First-principles data

hafnium (#194), dissolved Ag by RPBE on r²SCAN geometries (remark: the same calculation in r2SCAN missed its lab check on differences between solutes) → activation energy for vacancy-mediated diffusion at equilibrium, referenced to the most stable site 3.04 eV
rhenium (#194), dissolved Sn by PBEsol on r²SCAN geometries (remark: the same calculation in r2SCAN missed its lab check on differences between solutes) → activation energy for vacancy-mediated diffusion at equilibrium, referenced to the most stable site 4.95 eV